Q: What does PET-MAD-S 1.6 (machine-learned potential) give for ordered W₀.₅Mo₀.₅N (P6̄m2) (+2% isotropic strain within the (0001) plane)?
A: The atomic volume is 10 A^3/atom.